LDA gives CsAlS2 (cesium aluminum sulfide) (C2/c, no. 15) (-0.75% uniaxial strain parallel to [010]) a mean electron mass of 0.31 m_e.